Calculated properties

Li2BeGeSe4 (I-4) by AM05 → CBM effective mass 0.70 mₑ
PtPdNi2Si2 (P4mm), neutral Si on the Pt site, relative to the pure elements, supercell of 24 atoms by DFT-LDA (remark: doubtful: it includes the strain energy of another functional's geometry) → ΔE_f 2.36 eV
Pd2Ga2Al, (10-10) thin film, thickness ≈ 11 Å, indices referred to the ordered cell, Tl substituted for the outermost Ga by HSEsol → theoretical VBM–CBM gap 0.00 eV
Ta2Ru3Co3 (P4mm), neutral Ru-site vacancy (next to 4 Co, 4 Ru and 4 Ta), 32 atoms per supercell by MVS → density of electronic states g(E) within roughly 0.4 eV on either side of the Fermi level 1.152 states/eV per atom
VFeSb (P6_3/mmc) by DFT (PBEsol) → mean atomic volume 14.1 A^3/atom
Ti8V3CrIr4 (Pm-3m) by LAK (remark: doubtful) → ΔE_mix vs. Fm-3m Ti2CrIr and Fm-3m Ti2VIr 3.125 meV atom⁻¹
D024 TiPt3, Fe dopant on a Ti site (site 2 of 2), sublattice concentration 1/8 by r²SCAN+rVV10 → ΔE_sub 2.45 eV
LuRhSn (P-62m) by DFT (PBEsol) → density of electronic states g(E) within roughly 0.2 eV on either side of the Fermi level 0.585 states/eV per atom
Hf4C2SbAs (P-6m2) by PET-MAD-S 1.6 (machine-learned potential) → c44 129.1 GPa, Poisson's ratio (Voigt–Reuss–Hill average) 0.229, speed of sound (longitudinal, polycrystalline) 4.904 km s⁻¹, v_t (polycrystal) 2.909 km s⁻¹, θ_D from elastic constants 377.2 K
InAl3P3Sb (R3m) by optPBE-vdW (remark: doubtful: it includes the strain energy of another functional's geometry) → formation enthalpy -0.41 eV/atom
InGa5PAs5 (P2), Be dopant on a Ga site (site 2 of 3), sublattice concentration 1/10 by DFT (r2SCAN) → ΔE_sub 0.81 eV
CoCl3, neutral Co vacancy in a sheet, 32-atom cell by hybrid DFT (HSE06) → VBM depth below vacuum 7.79 eV